Ge₄Se₃S (space group P-1), F dopant on a Se site, an ordered alloy, on the 2i site with 3 Ge neighbours at a mean 2.57 Å | DD-RSH-CAM (remark: this method missed its lab check) | highest stable charge 1 e | lowest stable charge -1 e
MgO, Bi dopant on a Mg site, charge +1, no free-carrier scattering, 1e20 defects/cm³, 300 K, relaxation-time approximation | r2SCAN + T-matrix and Boltzmann transport (remark: this method missed its lab check on dopants that give free carriers; the defect's scattering is probably a little low) | phonon frequency (below which 50% of the heat is carried) 6.7 THz | phonon mean free path (below which 50% of the heat is carried) 18 nm